Calculated properties

compound & symmetry & theory & dense L/S contrast of the mask [%] & best focus (BF) difference between two pitches on the photomask [nm] \\
\hline
manganese boride Mn5B6 & Cmmm & Meep, on r2SCAN & 97.2 & 5.9 \\
Nd2Ho2Ir3 intermetallic & R-3m & Meep, on r2SCAN & 92.6 & 9.0 \\
Nd3AsSe2 & Immm & Meep, on r2SCAN+rVV10 & 96.5 & 5.5 \\
silver nickel palladium oxide AgNiPd2O6 & C2/m & Meep, on r2SCAN with the gap of HSE06 & 98.2 & 5.7 \\
TaIr5 intermetallic & P4/mmm & Meep, on r2SCAN+rVV10 & 91.4 & 12.1 \\
parkerite-type Bi2Ni3Se2 & - & Meep, on r2SCAN & 94.5 & 12.1 \\
Ag2AsSe3 & Imm2 & Meep, on r2SCAN+rVV10 & 98.8 & 6.3 \\
niobium manganese silicide NbMnSi & P-62m & Meep, on r2SCAN & 96.2 & 6.1 \\
AuCd3 & Pm-3m & Meep, on r2SCAN & 95.4 & 19.3 \\
Zr2Hf2C3O & R-3m & Meep, on r2SCAN & 98.9 & 6.2 \\
MgZr2Ag & P4mm & Meep, on r2SCAN & 93.7 & 10.9 \\
neodymium antimonide NdSb2 & Cmce & Meep, on r2SCAN+rVV10 & 92.6 & 12.2 \\
protactinium nickel silicide Pa3Ni4Si4 & Immm & Meep, on r2SCAN & 96.3 & 5.4 \\